Computed values

Q: What does r2SCAN+rVV10 give for Ga2SiTe5 in Pnnm, orthorhombic?
A: The crystallographic density Dx is 5.18 g/cc, the energy above the lowest-energy combination of other phases is 40 meV atom⁻¹ and the cohesive energy Ec is 3.16 eV/atom.

Task: estimate the r2SCAN+U result for LuCo(BO3)2 in R-3, rhombohedral.
Answer: crystallographic density Dx 6.16 g/cc

Q: What does r2SCAN+rVV10 give for Mn3SiSe5 in P2221?
A: The crystallographic density Dx is 4.37 g/cc, the energy above the lowest-energy combination of other phases is 20 meV atom⁻¹ and the cohesive energy Ec is 3.96 eV/atom.

Q: What does r2SCAN+rVV10 give for Cs10Rb2TiPb5Sn3S4 in P-1, triclinic?
A: The crystallographic density Dx is 4.78 g/cc, the energy above the lowest-energy combination of other phases is 21 meV atom⁻¹ and the cohesive energy Ec is 2.92 eV/atom.

Task: estimate the DFT (r2SCAN) result for LaIn3O6 in Cmcm, orthorhombic.
Answer: crystallographic density Dx 6.97 g/cc, energy above the lowest-energy combination of other phases 81 meV atom⁻¹ and cohesive energy Ec 5.06 eV/atom

Q: What does DFT (r2SCAN) give for MnFe3B8 in Pm, monoclinic?
A: The crystallographic density Dx is 5.98 g/cc, the energy above the lowest-energy combination of other phases is 109 meV atom⁻¹, the cohesive energy Ec is 5.68 eV/atom and the density of states at the Fermi level is 0.42 per eV per atom.

When Li2Se (Fm-3m) is measured, the density is 2.91 g/cm³ and the cohesive energy is 3.34 eV per atom (heats of formation).
Task: estimate the DFT (r2SCAN) result for lithium selenide in Pnma, orthorhombic.
Answer: crystallographic density Dx 3.07 g/cc, energy above the lowest-energy combination of other phases 55 meV atom⁻¹ and cohesive energy Ec 3.27 eV/atom

Q: What does DFT (r2SCAN) give for Ti4CrC5 in I4/m?
A: The crystallographic density Dx is 5.11 g/cc, the energy above the lowest-energy combination of other phases is 41 meV atom⁻¹, the cohesive energy Ec is 6.77 eV/atom and the density of states at the Fermi level is 0.27 per eV per atom.